r2SCAN predicts that a neutral Pt vacancy (site 3 of 4) in Pt9ZnSn2 [P4/mmm] (24-atom cell) has a mean outward relaxation of the nearest neighbours around the defect of -0.027 angstrom and a largest displacement magnitude among host-lattice atoms of 0.051 angstrom.
r2SCAN predicts that a neutral missing tin atom in La₃IrNi₂Sn₃ [P31m, #157] (27 atoms/cell) has a mean outward relaxation of the nearest neighbours around the defect of 0.247 angstrom and a largest displacement magnitude among host-lattice atoms of 0.350 angstrom.
r2SCAN predicts that a neutral Al vacancy in LiAgAl2Se4 [I-42m] (40-atom cell) has a mean outward relaxation of the nearest neighbours around the defect of -0.140 angstrom and a largest displacement magnitude among host-lattice atoms of 0.245 angstrom.
r2SCAN gives a neutral missing nickel atom (site 2 of 2) in CuNi₂TeO₆ [R3, #146] (40 atoms/cell) (remark: doubtful) a mean outward relaxation of the nearest neighbours around the defect of 0.109 angstrom and a largest displacement magnitude among host-lattice atoms of 0.183 angstrom.